Calculated properties

IrSrP [P2$_1$3], structure optimized with r2SCAN by r2SCAN with spin–orbit coupling + Boltzmann transport with a constant mean free path (remark: the same calculation in r2SCAN missed its lab check) → apparent carrier density from the size of the mean Hall coefficient at 295 K 0.650 ×10²² cm⁻³, Hall mobility at 295 K per nm of mean free path 2.41 cm²/(V s)
polar orthorhombic (Pca21) ZrO2 with Zn on 3.12% of the cation sites and Mo on 3.12% of the cation sites, stress-free, one quasi-random Zr30ZnMoO64 cell by PBEsol → mean static permittivity (at fixed strain) 28.4, static permittivity along the long axis a (at fixed strain) 23.9, static permittivity along b (at fixed strain) 30.7, static permittivity along the polar axis c (at fixed strain) 30.6
CO(ads) → C(ads) + O(ads) on Pt(111) by RPBE//rev-vdW-DF2 (remark: not checked against measurements) → reaction energy (each species adsorbed separately) 2.13 eV
reaction RhCp(CO)2(g) + SiHCl3(g) + 3/2 H2(g) → RhSi(s) + CpH(g) + 2 CO(g) + 3 HCl(g) by ωB97M-V with measured sublimation enthalpies and rev-vdW-DF2's formation energy of the solid (remark: this method missed its lab check) → reaction enthalpy at 298 K 0.95 eV